Relaxed structures from a DFT study of a vacancy of Mo beside O on Te's site in free-standing monolayer 2H-MoTe2

They can include metastable forms and reference structures, such as a clean host or a free molecule. Learned potentials proposed many of the starting structures, and made any amorphous part.

A slab (Mo35OTe71, charge +1, net moment 1 μB), relaxed in r2SCAN+rVV10:
107
Lattice="21.2375 0 0 -10.6187 18.3922 0 0 0 20" pbc="T T F"
Te -8.564 17.096 7.872
Te 3.597 2.178 8.163
Te -7.007 14.219 8.196
Te 10.55 14.233 8.242
Te -5.195 17.378 8.188
Te 7.129 2.072 8.307
Te 1.75 5.187 8.259
Te 5.33 5.177 8.31
Te 3.538 8.205 8.347
Te -5.281 11.2 8.313
Te 8.813 11.213 8.345
Te 12.388 11.189 8.304
Te -3.5 14.299 8.307
Te -1.735 17.389 8.346
Te 14.225 2.044 8.432
Te 10.662 2.054 8.382
Te -1.768 5.089 8.394
Te 8.875 5.115 8.356
Te 12.422 5.092 8.395
Te 15.969 5.077 8.436
Te 14.174 8.139 8.357
Te -3.534 8.157 8.38
Te -0.009 8.186 8.377
Te 7.082 8.184 8.351
Te 10.623 8.151 8.352
Te -1.758 11.239 8.354
Te 5.285 11.234 8.365
Te 1.765 11.253 8.372
Te 0.016 14.317 8.367
Te 3.532 14.317 8.404
Te 7.002 14.266 8.361
Te 1.789 17.388 8.411
Te 5.312 17.384 8.418
Te 8.799 17.315 8.493
Te 17.903 2.038 8.579
Te 0.706 0.757 9.062
Mo 3.547 0.024 9.838
Mo 12.398 15.252 9.946
Mo 1.716 3.184 9.994
Mo -5.332 15.354 10.027
Mo 7.05 0.017 10.091
Mo 5.316 3.099 10.052
Mo 8.858 3.072 10.149
Mo 3.522 6.138 10.113
Mo 7.088 6.139 10.139
Mo -5.313 9.199 10.149
Mo 8.856 9.184 10.148
Mo 12.399 9.179 10.133
Mo -7.068 12.247 10.07
Mo 10.625 12.245 10.087
Mo -3.55 12.268 10.12
Mo 8.84 15.22 10.105
Mo -1.777 15.344 10.135
Mo 10.61 0.018 10.178
Mo 14.167 0.002 10.227
Mo 12.416 3.058 10.201
Mo -0.005 6.131 10.174
Mo 10.631 6.126 10.165
Mo 14.182 6.133 10.191
Mo -3.505 6.154 10.216
Mo -1.779 9.211 10.169
Mo 1.774 9.202 10.161
Mo 5.308 9.189 10.157
Mo 7.054 12.237 10.162
Mo -0.011 12.274 10.164
Mo 3.532 12.254 10.178
Mo 1.756 15.333 10.192
Mo 5.298 15.336 10.208
Mo 15.97 3.061 10.251
Mo 7.035 18.309 10.296
Mo -1.66 3.302 10.382
O -0.05 2.529 10.779
Te -9.127 17.413 11.475
Te 3.446 2.025 11.717
Te -7.106 14.334 11.813
Te -5.46 17.411 11.795
Te 7.031 2.053 11.897
Te 1.773 5.067 11.931
Te 5.297 5.098 11.896
Te 8.846 5.11 11.949
Te 3.541 8.155 11.944
Te 7.088 8.169 11.947
Te 10.631 8.178 11.947
Te 8.873 11.238 11.925
Te 12.403 11.25 11.889
Te -5.331 11.269 11.915
Te -1.797 11.269 11.949
Te -3.6 14.345 11.88
Te 10.669 14.296 11.857
Te -1.832 17.391 11.928
Te 14.174 2.049 12.024
Te 17.798 2.048 12.04
Te 10.606 2.055 11.975
Te 12.395 5.116 11.978
Te 15.943 5.127 12.005
Te -3.557 8.227 11.976
Te 0.008 8.197 11.959
Te 14.158 8.193 11.96
Te 1.754 11.243 11.964
Te 5.302 11.221 11.969
Te -0.038 14.318 11.963
Te 3.522 14.291 11.984
Te 7.094 14.282 11.969
Te 8.854 17.315 11.955
Te 1.738 17.376 11.993
Te -1.756 5.264 12.128
Te 5.254 17.332 12.069

A slab (Mo35OTe71, charge +1, net moment 1 μB), relaxed in r2SCAN+rVV10:
107
Lattice="21.2375 0 0 -10.6187 18.3922 0 0 0 20" pbc="T T F"
Te -8.518 17.198 7.894
Te 0.43 1.023 8.023
Te 3.652 2.014 8.106
Te -7.028 14.266 8.194
Te 10.608 14.275 8.167
Te -5.142 17.334 8.163
Te 7.126 2.041 8.294
Te 10.651 2.051 8.315
Te -1.826 5.14 8.29
Te 5.279 5.104 8.277
Te 8.846 5.113 8.304
Te 12.383 5.12 8.341
Te -0.019 8.144 8.325
Te 3.502 8.109 8.31
Te 7.057 8.16 8.316
Te 10.602 8.172 8.302
Te 14.146 8.181 8.32
Te -5.29 11.229 8.279
Te -1.749 11.219 8.318
Te 1.78 11.207 8.336
Te 5.301 11.215 8.306
Te 8.83 11.232 8.293
Te 12.389 11.224 8.277
Te -3.478 14.279 8.281
Te 0.047 14.289 8.307
Te 3.568 14.307 8.329
Te 7.07 14.314 8.283
Te -1.687 17.359 8.286
Te 1.813 17.38 8.337
Te 5.332 17.41 8.31
Te 8.846 17.409 8.322
Te 14.191 2.073 8.353
Te 17.797 2.103 8.42
Te 1.641 4.9 8.408
Te 15.913 5.133 8.361
Te -3.553 8.182 8.358
Mo 3.683 0.001 9.902
Mo 12.368 15.334 9.925
Mo 1.786 2.619 9.959
Mo 5.265 3.03 10.043
Mo -7.067 12.275 10.049
Mo 10.626 12.301 10.044
Mo -5.295 15.345 10.009
Mo 8.935 15.319 10.003
Mo 10.643 0.011 10.114
Mo 14.198 0.016 10.135
Mo 8.869 3.074 10.1
Mo 12.389 3.071 10.133
Mo 3.513 6.049 10.092
Mo 7.052 6.095 10.095
Mo 10.593 6.145 10.116
Mo 14.143 6.16 10.139
Mo 1.758 9.138 10.123
Mo -1.757 9.196 10.136
Mo 5.274 9.165 10.105
Mo 8.842 9.195 10.098
Mo 12.365 9.204 10.098
Mo 15.899 9.233 10.116
Mo 3.562 12.247 10.113
Mo -3.537 12.251 10.09
Mo 0.008 12.257 10.116
Mo 7.074 12.267 10.09
Mo -1.725 15.324 10.089
Mo 1.792 15.322 10.119
Mo 5.344 15.372 10.111
Mo -3.497 18.354 10.056
Mo 17.683 0.012 10.155
Mo 15.93 3.117 10.167
Mo -0.162 6.135 10.153
Mo 17.678 6.144 10.169
Mo -1.823 3.359 10.264
O -0.201 2.63 10.381
Te -9.056 17.58 11.42
Te 9 17.51 11.746
Te 3.541 1.923 11.833
Te 7.066 2.022 11.843
Te 1.685 4.819 11.758
Te -3.55 14.324 11.845
Te -7.121 14.378 11.783
Te 10.672 14.367 11.821
Te -5.311 17.357 11.814
Te 10.615 2.047 11.919
Te 14.158 2.059 11.938
Te 5.271 5.05 11.878
Te 8.825 5.105 11.906
Te 12.36 5.127 11.92
Te 3.516 8.087 11.901
Te -3.575 8.233 11.924
Te 7.062 8.155 11.885
Te 10.6 8.193 11.907
Te 14.128 8.217 11.918
Te 1.784 11.216 11.898
Te 5.325 11.222 11.899
Te -5.332 11.29 11.893
Te -1.772 11.256 11.912
Te 8.867 11.268 11.866
Te 12.386 11.283 11.853
Te 0.018 14.301 11.911
Te 3.58 14.302 11.899
Te 7.162 14.358 11.86
Te -1.753 17.362 11.89
Te 1.791 17.372 11.912
Te 17.723 2.081 11.966
Te 15.888 5.149 11.959
Te 0.001 8.167 11.953
Te 5.325 17.371 11.956
Te -1.827 5.249 12.106

A slab (Mo35OTe71, charge +1, net moment 1 μB), relaxed in r2SCAN+rVV10:
107
Lattice="21.2375 0 0 -10.6187 18.3922 0 0 0 20" pbc="T T F"
Te -0.002 2.314 7.918
Te -1.796 5.21 8.338
Te 1.789 5.208 8.34
Te 3.424 2.054 8.41
Te 17.807 2.056 8.407
Te 5.301 5.095 8.422
Te 15.929 5.095 8.42
Te -3.553 8.214 8.414
Te 3.546 8.213 8.414
Te -0.003 8.263 8.375
Te -5.325 11.247 8.449
Te 5.319 11.246 8.449
Te -1.783 11.291 8.436
Te 1.776 11.291 8.435
Te 10.615 14.196 8.4
Te -7.117 14.285 8.429
Te 7.11 14.283 8.427
Te 7.027 2.037 8.46
Te 10.615 2.04 8.468
Te 14.203 2.037 8.459
Te 8.841 5.077 8.459
Te 12.389 5.078 8.458
Te 7.072 8.144 8.451
Te 10.615 8.128 8.458
Te 14.159 8.144 8.452
Te 8.839 11.185 8.459
Te 12.391 11.185 8.458
Te -3.579 14.339 8.463
Te -0.003 14.35 8.454
Te 3.572 14.338 8.463
Te -9.097 17.36 8.523
Te -5.426 17.385 8.456
Te -1.805 17.396 8.468
Te 1.798 17.396 8.467
Te 5.419 17.385 8.453
Te 9.088 17.356 8.523
Mo -1.535 3.121 10.063
Mo 1.528 3.12 10.067
Mo -0.004 6.197 10.131
Mo 3.354 0.011 10.217
Mo 6.997 0.003 10.249
Mo 14.234 0.002 10.248
Mo 17.876 0.011 10.215
Mo 5.211 3.06 10.222
Mo 16.02 3.06 10.22
Mo 7.058 6.096 10.243
Mo 14.173 6.095 10.243
Mo -3.553 6.156 10.195
Mo 3.547 6.156 10.195
Mo -1.771 9.225 10.209
Mo 1.764 9.225 10.209
Mo 5.306 9.194 10.237
Mo 15.925 9.195 10.237
Mo -3.562 12.28 10.242
Mo -0.003 12.296 10.235
Mo 3.555 12.279 10.241
Mo 7.092 12.255 10.25
Mo 14.137 12.254 10.25
Mo 8.914 15.209 10.242
Mo 12.315 15.212 10.243
Mo -5.396 15.338 10.245
Mo 5.39 15.338 10.244
Mo 1.786 15.352 10.25
Mo 10.616 0.008 10.258
Mo 8.817 3.045 10.259
Mo 12.413 3.045 10.258
Mo 10.616 6.092 10.258
Mo 8.842 9.148 10.253
Mo 12.388 9.149 10.253
Mo 10.616 12.207 10.25
Mo -1.793 15.352 10.251
O -0.002 2.362 10.961
Te 17.946 2.088 11.948
Te -1.718 5.109 11.933
Te 1.711 5.11 11.934
Te -9.109 17.385 11.943
Te 9.1 17.384 11.939
Te 6.987 2.046 12.032
Te 14.244 2.046 12.03
Te 3.286 2.087 11.951
Te 5.256 5.093 12.023
Te 15.975 5.093 12.022
Te 7.055 8.14 12.04
Te 14.175 8.14 12.039
Te -3.522 8.177 12.013
Te -0.003 8.186 11.989
Te 3.515 8.177 12.014
Te -5.316 11.236 12.038
Te 5.309 11.236 12.038
Te 8.838 11.187 12.045
Te 12.393 11.187 12.046
Te -1.775 11.259 12.021
Te 1.768 11.258 12.022
Te -3.583 14.333 12.03
Te -0.003 14.333 12.037
Te 3.577 14.333 12.029
Te -5.456 17.4 12.018
Te -1.813 17.394 12.039
Te 1.808 17.394 12.039
Te 5.45 17.401 12.017
Te 10.616 2.041 12.052
Te 8.827 5.083 12.051
Te 12.404 5.083 12.051
Te 10.615 8.132 12.053
Te 10.615 14.2 12.082
Te -7.118 14.293 12.065
Te 7.11 14.293 12.066

A slab (Mo35OTe71, charge +1, net moment 3 μB), relaxed in r2SCAN+rVV10:
107
Lattice="21.2375 0 0 -10.6187 18.3922 0 0 0 20" pbc="T T F"
Te -0.065 2.356 7.871
Te -8.578 17.167 7.938
Te -5.198 17.348 8.248
Te -1.817 5.203 8.317
Te 1.772 5.192 8.27
Te -7.026 14.186 8.283
Te 3.419 2.008 8.36
Te 7.038 2.035 8.438
Te 5.304 5.079 8.401
Te 15.898 5.109 8.442
Te -3.556 8.191 8.419
Te 0.003 8.234 8.377
Te 3.562 8.195 8.414
Te -5.299 11.201 8.417
Te 12.393 11.194 8.426
Te -1.752 11.254 8.418
Te 1.798 11.271 8.43
Te 5.34 11.26 8.446
Te -3.501 14.289 8.406
Te 0.032 14.324 8.44
Te 10.637 14.274 8.38
Te -1.747 17.385 8.444
Te 10.608 2.046 8.478
Te 14.157 2.049 8.49
Te 17.717 2.064 8.46
Te 8.834 5.085 8.475
Te 12.37 5.09 8.485
Te 10.61 8.145 8.467
Te 14.144 8.148 8.458
Te 7.085 8.155 8.451
Te 8.86 11.222 8.451
Te 3.573 14.329 8.472
Te 7.128 14.354 8.461
Te 1.78 17.389 8.481
Te 5.309 17.385 8.462
Te 8.852 17.479 8.477
Mo 1.507 3.147 10.022
Mo -8.695 15.311 10.037
Mo -7.036 18.158 9.973
Mo -1.585 3.153 10.066
Mo 0.003 6.144 10.114
Mo -5.367 15.343 10.113
Mo 5.212 3.032 10.18
Mo 3.525 6.103 10.167
Mo 7.037 6.102 10.242
Mo 17.683 6.144 10.206
Mo -1.768 9.201 10.203
Mo 1.773 9.204 10.2
Mo 5.323 9.2 10.231
Mo 15.924 9.189 10.235
Mo -3.543 12.249 10.207
Mo -7.072 12.251 10.201
Mo 0.012 12.273 10.226
Mo 3.567 12.269 10.243
Mo 7.115 12.283 10.242
Mo 10.661 12.251 10.22
Mo -1.761 15.335 10.222
Mo 8.945 15.349 10.234
Mo -3.598 18.357 10.205
Mo 10.609 0.009 10.269
Mo 14.173 0.003 10.282
Mo 8.805 3.034 10.261
Mo 12.377 3.056 10.286
Mo 15.95 3.096 10.255
Mo 10.6 6.115 10.275
Mo 14.154 6.119 10.265
Mo 8.848 9.182 10.255
Mo 12.385 9.18 10.252
Mo 1.784 15.336 10.261
Mo 5.354 15.359 10.266
Mo 7.073 18.388 10.271
Te -9.977 17.688 10.366
O -0.021 2.351 10.89
Te 3.234 1.867 11.771
Te 1.717 5.05 11.934
Te 6.957 2.01 12.005
Te 17.879 2.113 11.956
Te 5.228 5.045 12
Te -1.713 5.097 11.953
Te 15.954 5.123 12.05
Te 0.007 8.15 11.969
Te 3.529 8.139 11.985
Te -3.523 8.171 12.014
Te 7.061 8.153 12.038
Te 14.163 8.171 12.049
Te -5.307 11.247 12.016
Te -1.768 11.241 12.006
Te 1.78 11.233 12.016
Te 5.338 11.244 12.033
Te 12.413 11.237 12.03
Te 8.882 11.252 12.031
Te -3.59 14.327 11.957
Te -0.006 14.306 12.034
Te 3.569 14.308 12.046
Te 7.16 14.331 12.033
Te -7.082 14.356 11.963
Te 10.761 14.356 11.962
Te -5.438 17.333 11.962
Te -1.82 17.369 12.024
Te 10.583 2.04 12.072
Te 14.193 2.058 12.067
Te 8.799 5.084 12.051
Te 12.379 5.105 12.072
Te 10.61 8.167 12.06
Te 1.765 17.375 12.064
Te 5.321 17.382 12.089
Te 8.833 17.405 12.129

A slab (Mo35OTe71, charge +1, net moment 1 μB), relaxed in r2SCAN+rVV10:
107
Lattice="21.2375 0 0 -10.6187 18.3922 0 0 0 20" pbc="T T F"
Te 0.004 2.317 7.917
Te -1.789 5.213 8.338
Te 1.797 5.213 8.338
Te 3.431 2.058 8.407
Te 17.814 2.058 8.407
Te 5.309 5.099 8.42
Te 15.936 5.098 8.421
Te -3.546 8.218 8.414
Te 3.553 8.218 8.413
Te 0.004 8.267 8.374
Te -1.776 11.295 8.436
Te 1.783 11.295 8.436
Te 5.326 11.25 8.45
Te 10.623 14.198 8.403
Te -7.11 14.287 8.429
Te 7.118 14.287 8.428
Te 7.034 2.04 8.459
Te 10.622 2.043 8.469
Te 14.211 2.039 8.46
Te 8.849 5.081 8.458
Te 12.396 5.08 8.458
Te 7.079 8.147 8.452
Te 10.623 8.131 8.459
Te 14.166 8.147 8.452
Te -5.319 11.25 8.45
Te 8.847 11.188 8.459
Te 12.399 11.188 8.459
Te -3.573 14.342 8.463
Te 3.579 14.342 8.463
Te 0.003 14.353 8.455
Te -9.088 17.36 8.521
Te -5.419 17.387 8.456
Te -1.798 17.4 8.467
Te 1.805 17.399 8.467
Te 5.426 17.387 8.455
Te 9.099 17.361 8.525
Mo -1.527 3.124 10.063
Mo 1.535 3.124 10.064
Mo 0.004 6.201 10.129
Mo 3.359 0.015 10.216
Mo 7.004 0.006 10.249
Mo 14.241 0.005 10.249
Mo 17.884 0.014 10.216
Mo 5.217 3.064 10.22
Mo 16.028 3.062 10.22
Mo 7.066 6.099 10.243
Mo 14.179 6.098 10.243
Mo -3.546 6.159 10.194
Mo 3.554 6.159 10.194
Mo -5.305 9.197 10.238
Mo -1.764 9.228 10.208
Mo 1.771 9.228 10.208
Mo 5.312 9.197 10.237
Mo -3.555 12.283 10.242
Mo 0.004 12.299 10.235
Mo 3.562 12.283 10.242
Mo 8.921 15.213 10.244
Mo 12.323 15.214 10.244
Mo -5.39 15.34 10.245
Mo 5.397 15.34 10.245
Mo 10.622 0.011 10.259
Mo 8.824 3.049 10.258
Mo 12.421 3.048 10.258
Mo 10.623 6.095 10.258
Mo 8.849 9.152 10.254
Mo 12.396 9.151 10.254
Mo 10.623 12.209 10.252
Mo 7.1 12.258 10.251
Mo 14.145 12.257 10.251
Mo -1.787 15.356 10.251
Mo 1.794 15.355 10.251
O 0.004 2.366 10.961
Te 3.291 2.091 11.949
Te 17.954 2.09 11.948
Te -1.711 5.113 11.932
Te 1.718 5.113 11.932
Te -9.101 17.388 11.944
Te 9.109 17.388 11.941
Te 6.993 2.05 12.031
Te 14.252 2.049 12.031
Te 5.262 5.096 12.022
Te 15.983 5.096 12.022
Te 7.062 8.143 12.04
Te 14.183 8.143 12.04
Te -3.515 8.18 12.013
Te 0.004 8.19 11.989
Te 3.522 8.18 12.013
Te -5.309 11.238 12.039
Te 5.316 11.239 12.038
Te 8.844 11.19 12.047
Te 12.401 11.19 12.048
Te -1.768 11.262 12.022
Te 1.775 11.262 12.022
Te -3.576 14.337 12.031
Te 0.003 14.337 12.037
Te 3.584 14.336 12.03
Te -5.45 17.404 12.017
Te -1.807 17.397 12.04
Te 1.814 17.397 12.04
Te 5.457 17.403 12.018
Te 10.622 2.044 12.051
Te 8.834 5.086 12.051
Te 12.411 5.086 12.051
Te 10.623 8.134 12.053
Te 10.622 14.203 12.083
Te -7.11 14.296 12.067
Te 7.117 14.296 12.067

A slab (Mo35OTe71, charge +1, net moment 1 μB), relaxed in HSE06:
107
Lattice="21.0747 0 0 -10.5374 18.2512 0 0 0 20" pbc="T T F"
Te 0.001 2.307 7.928
Te -1.778 5.18 8.345
Te 1.778 5.179 8.347
Te 3.398 2.04 8.414
Te 17.677 2.041 8.413
Te 5.262 5.059 8.424
Te 15.812 5.059 8.425
Te -3.522 8.158 8.42
Te 0 8.21 8.379
Te 3.522 8.157 8.419
Te -1.766 11.212 8.442
Te 1.766 11.211 8.442
Te 10.538 14.083 8.417
Te -7.058 14.174 8.43
Te 7.058 14.174 8.43
Te 6.974 2.023 8.467
Te 10.537 2.027 8.473
Te 14.101 2.023 8.466
Te 8.777 5.039 8.462
Te 12.298 5.039 8.462
Te 7.02 8.082 8.457
Te 10.537 8.066 8.463
Te 14.055 8.082 8.457
Te 8.773 11.099 8.464
Te 12.302 11.099 8.464
Te -5.281 11.164 8.455
Te 5.281 11.164 8.455
Te -3.55 14.234 8.472
Te 0 14.246 8.46
Te 3.551 14.234 8.472
Te -9.031 17.222 8.532
Te 9.032 17.223 8.531
Te -5.388 17.253 8.465
Te -1.789 17.267 8.473
Te 1.789 17.267 8.473
Te 5.388 17.254 8.464
Mo -1.52 3.105 10.062
Mo 1.52 3.103 10.063
Mo -0.001 6.165 10.131
Mo 3.324 0.015 10.22
Mo 6.944 0.002 10.248
Mo 14.131 0.003 10.248
Mo 17.752 0.015 10.219
Mo 5.169 3.042 10.218
Mo 15.905 3.041 10.218
Mo 7.007 6.047 10.239
Mo 14.067 6.048 10.239
Mo -3.524 6.115 10.193
Mo 3.525 6.115 10.193
Mo -5.268 9.128 10.235
Mo 5.267 9.128 10.235
Mo -1.753 9.163 10.207
Mo 1.753 9.161 10.207
Mo -3.532 12.19 10.241
Mo 0 12.209 10.234
Mo 3.533 12.19 10.241
Mo 7.041 12.164 10.25
Mo 14.034 12.163 10.25
Mo 8.84 15.09 10.246
Mo 12.236 15.089 10.247
Mo -5.359 15.222 10.246
Mo -1.775 15.24 10.25
Mo 1.776 15.24 10.25
Mo 5.359 15.222 10.245
Mo 10.537 0.011 10.257
Mo 8.753 3.025 10.255
Mo 12.322 3.024 10.255
Mo 10.537 6.046 10.254
Mo 8.777 9.078 10.251
Mo 12.298 9.078 10.251
Mo 10.538 12.105 10.251
O -0.001 2.346 10.95
Te 3.262 2.076 11.944
Te 17.813 2.077 11.942
Te -1.702 5.081 11.924
Te 1.702 5.081 11.923
Te -9.038 17.244 11.944
Te 9.039 17.245 11.943
Te 6.934 2.034 12.019
Te 10.538 2.029 12.042
Te 14.141 2.034 12.02
Te 8.762 5.045 12.041
Te 12.312 5.045 12.041
Te 5.218 5.057 12.014
Te 15.857 5.058 12.013
Te -3.491 8.12 12.004
Te 0 8.135 11.984
Te 3.492 8.119 12.004
Te 7.003 8.077 12.029
Te 10.537 8.069 12.043
Te 14.071 8.077 12.029
Te 8.77 11.098 12.039
Te 12.305 11.098 12.039
Te -5.27 11.151 12.031
Te -1.757 11.179 12.014
Te 1.758 11.178 12.013
Te 5.271 11.151 12.03
Te -3.553 14.228 12.02
Te 0 14.229 12.03
Te 3.554 14.228 12.02
Te -5.414 17.269 12.012
Te -1.797 17.265 12.032
Te 1.797 17.265 12.031
Te 5.415 17.27 12.011
Te 10.537 14.083 12.072
Te -7.055 14.18 12.067
Te 7.056 14.181 12.066

A slab (Mo35OTe71, net moment 4 μB), relaxed in HSE06:
107
Lattice="21.0747 0 0 -10.5374 18.2512 0 0 0 20" pbc="T T F"
Te 0.009 2.288 7.926
Te -1.768 5.139 8.292
Te 1.767 5.136 8.298
Te -6.98 14.167 8.32
Te 6.974 14.164 8.323
Te 3.433 2.041 8.388
Te 6.993 2.02 8.426
Te 10.54 2.029 8.433
Te 14.089 2.017 8.425
Te 17.664 2.04 8.409
Te 12.297 5.05 8.423
Te 5.274 5.06 8.391
Te 8.782 5.051 8.422
Te 15.803 5.058 8.388
Te -3.519 8.13 8.377
Te 3.518 8.128 8.377
Te 7.025 8.094 8.403
Te 10.538 8.098 8.432
Te 14.05 8.095 8.4
Te 0 8.17 8.352
Te 5.268 11.149 8.42
Te 8.768 11.137 8.41
Te 12.305 11.138 8.409
Te -5.271 11.152 8.417
Te -1.759 11.182 8.391
Te 1.756 11.18 8.393
Te -3.517 14.214 8.425
Te -0.001 14.218 8.415
Te 3.513 14.211 8.426
Te -5.327 17.231 8.403
Te 5.322 17.225 8.399
Te -1.773 17.257 8.43
Te 1.773 17.256 8.434
Te 10.535 14.182 8.485
Te -8.971 17.239 8.512
Te 8.966 17.234 8.52
Mo -1.524 3.122 10.063
Mo 1.56 3.102 10.053
Mo -3.504 6.086 10.149
Mo -0.004 6.109 10.098
Mo 3.446 0 10.173
Mo 10.535 0.01 10.217
Mo 5.206 3.048 10.182
Mo 8.761 3.032 10.214
Mo 12.32 3.027 10.214
Mo 15.867 3.052 10.183
Mo 3.505 6.087 10.151
Mo 7.015 6.071 10.196
Mo 10.538 6.062 10.21
Mo 14.065 6.073 10.195
Mo -1.756 9.139 10.164
Mo 1.756 9.137 10.164
Mo 5.265 9.102 10.188
Mo 8.757 9.114 10.202
Mo 12.319 9.114 10.201
Mo 15.807 9.105 10.186
Mo 10.536 12.093 10.199
Mo -7.024 12.193 10.197
Mo -3.507 12.17 10.193
Mo -0.002 12.176 10.19
Mo 3.504 12.168 10.195
Mo 7.021 12.189 10.199
Mo -8.61 15.11 10.194
Mo 8.607 15.106 10.195
Mo -5.316 15.202 10.199
Mo -1.757 15.225 10.207
Mo 1.754 15.222 10.208
Mo 5.309 15.198 10.202
Mo -3.565 18.245 10.208
Mo 3.569 18.243 10.21
Mo 7.076 18.227 10.181
O -0.005 2.343 10.922
Te 8.995 17.243 11.831
Te -9 17.251 11.829
Te 3.307 2.068 11.904
Te 17.781 2.072 11.894
Te -1.703 5.07 11.919
Te 1.702 5.059 11.911
Te -0.001 8.106 11.932
Te 10.536 14.185 11.909
Te 6.956 2.029 11.982
Te 10.54 2.033 12
Te 14.125 2.027 11.984
Te 5.23 5.064 11.967
Te 8.768 5.06 11.995
Te 12.312 5.059 11.992
Te 15.847 5.065 11.968
Te -3.494 8.096 11.955
Te 3.492 8.094 11.959
Te 7.01 8.094 11.99
Te 10.539 8.106 11.979
Te 14.066 8.095 11.989
Te -5.266 11.141 11.968
Te 1.75 11.15 11.974
Te 5.263 11.138 11.97
Te 8.767 11.14 11.991
Te 12.308 11.141 11.989
Te -1.754 11.151 11.974
Te -3.523 14.205 11.975
Te -0.002 14.2 11.989
Te 3.518 14.202 11.979
Te -5.36 17.243 11.986
Te 5.351 17.235 11.999
Te -1.781 17.252 11.992
Te 1.779 17.252 11.991
Te -6.985 14.167 12.073
Te 6.981 14.163 12.074

A slab (Mo35OTe71), relaxed in HSE06:
107
Lattice="21.0747 0 0 -10.5374 18.2512 0 0 0 20" pbc="T T F"
Te 0 2.392 7.895
Te -1.783 5.204 8.347
Te 1.784 5.205 8.347
Te 3.385 2.032 8.432
Te 17.691 2.032 8.432
Te 5.256 5.058 8.44
Te 15.819 5.058 8.44
Te -3.521 8.165 8.437
Te 0 8.224 8.392
Te 3.521 8.165 8.437
Te 10.537 14.062 8.428
Te 6.967 2.02 8.482
Te 10.538 2.024 8.487
Te 14.108 2.02 8.482
Te 8.774 5.037 8.482
Te 12.301 5.037 8.482
Te 7.017 8.082 8.478
Te 10.538 8.063 8.479
Te 14.058 8.082 8.478
Te 8.772 11.094 8.488
Te 12.304 11.094 8.488
Te -5.277 11.164 8.468
Te -1.766 11.218 8.461
Te 1.766 11.218 8.461
Te 5.278 11.164 8.468
Te -7.068 14.174 8.464
Te -3.553 14.233 8.492
Te 0 14.248 8.475
Te 3.553 14.233 8.492
Te 7.068 14.174 8.464
Te -5.388 17.246 8.469
Te 5.389 17.246 8.47
Te -1.793 17.266 8.496
Te 1.794 17.266 8.496
Te -9.059 17.218 8.563
Te 9.059 17.218 8.563
Mo -1.52 3.144 10.061
Mo 1.52 3.144 10.061
Mo 0 6.178 10.137
Mo 5.167 3.043 10.23
Mo 15.908 3.043 10.23
Mo -3.523 6.124 10.209
Mo 3.523 6.124 10.209
Mo -1.751 9.168 10.223
Mo 1.752 9.168 10.223
Mo -7.205 18.239 10.23
Mo 7.206 18.239 10.23
Mo 6.931 0.001 10.264
Mo 10.538 0.014 10.273
Mo 14.145 0.001 10.264
Mo 8.752 3.017 10.27
Mo 12.323 3.017 10.27
Mo 6.999 6.045 10.255
Mo 10.538 6.043 10.271
Mo 14.076 6.045 10.256
Mo -5.262 9.134 10.253
Mo 5.263 9.134 10.253
Mo 8.778 9.068 10.269
Mo 12.297 9.068 10.269
Mo 7.025 12.15 10.268
Mo 10.538 12.096 10.271
Mo 14.05 12.15 10.268
Mo -3.535 12.187 10.259
Mo 0 12.215 10.252
Mo 3.535 12.187 10.259
Mo 8.875 15.073 10.264
Mo 12.201 15.073 10.263
Mo -5.351 15.23 10.264
Mo -1.774 15.235 10.267
Mo 1.774 15.235 10.268
Mo 5.351 15.23 10.264
O 0 2.38 10.939
Te 3.242 2.072 11.936
Te 17.833 2.073 11.936
Te -1.699 5.095 11.934
Te 1.7 5.095 11.934
Te -9.057 17.236 11.944
Te 9.058 17.236 11.945
Te 6.925 2.033 12.032
Te 14.15 2.033 12.032
Te 5.211 5.054 12.028
Te 15.864 5.054 12.028
Te -3.489 8.125 12.021
Te 0 8.14 11.996
Te 3.489 8.125 12.021
Te 6.999 8.075 12.043
Te 14.076 8.075 12.043
Te -1.757 11.182 12.029
Te 1.757 11.182 12.029
Te -3.555 14.227 12.037
Te 0 14.232 12.05
Te 3.556 14.227 12.037
Te -5.419 17.268 12.038
Te -1.802 17.266 12.041
Te 1.802 17.266 12.042
Te 5.419 17.268 12.038
Te 10.538 2.027 12.058
Te 8.759 5.041 12.052
Te 12.316 5.041 12.052
Te 10.538 8.064 12.062
Te 8.767 11.093 12.051
Te 12.308 11.093 12.051
Te -5.267 11.15 12.054
Te 5.267 11.15 12.054
Te 10.538 14.066 12.105
Te -7.067 14.179 12.068
Te 7.067 14.178 12.068
